First-principles data

Q: What does r²SCAN give for Ni6B5 (C2/c)?
A: The G is 105 GPa and the Young modulus is 279 GPa.

Task: estimate the r2SCAN+rVV10 result for NaAg2AlF6 (#14).
Answer: G 19 GPa and Young modulus 54 GPa

Task: estimate the r²SCAN result for Cs3Ti12N16 (R-3m).
Answer: G 53 GPa and Young modulus 141 GPa

Task: estimate the r2SCAN+rVV10 result for AgCoTe4 (#14).
Answer: G 31 GPa and Young modulus 80 GPa